a-In-Ga-O (cation ratio In:Ga = 1:5), O atom (bonded to 3 Ga at 1.81 to 1.99 Å), defect-free, quenched sample 4 by r²SCAN (remark: such values missed their lab check; a learned potential made the glass; the sign means little, as η is near 1) -> ¹⁷O C_Q 5.49 MHz, electric field gradient asymmetry parameter 0.91
amorphous In-Zn oxide (In:Zn = 2:1), O atom (bonded to 3 In; 2.69 Å from the defect) at an O vacancy holding two H (charge +2; as one H on metal and a hydroxyl; the missing O was bonded to 4 In; nearest metals In at 1.9 Å, In at 2.4 Å, In at 2.5 Å, In at 2.9 Å and Zn at 3.5 Å) by LAK on r2SCAN geometries (remark: such values missed their lab check; a learned potential made the glass) -> ¹⁷O C_Q 3.97 MHz